DFT results

| Formula | System | Method | Δμ_⊥ per cell (initial surface → TS, outward positive) [e Å] | Hirshfeld charge on the reacting Si atom at the transition state [e] | Hirshfeld charge on the reacting C atom at the transition state [e] | Hirshfeld charge on the reacting F atom at the transition state [e] | Outward surface dipole change per cell from before to after the step, with any gas-phase product removed [e Å] |
|---|---|---|---|---|---|---|---|
| H/Si(100)-(2×1) with H-Si-Si-H dimers | etch step (*Si)2(*SiH)Si• + COF2(g) → (*Si)2(*SiH)SiF + COF(g) (the dangling bond taking F from COF2), 1.18 nm² surface cell | r2SCAN+rVV10 | -0.09 | 0.10 | 0.25 | -0.09 | -0.12 |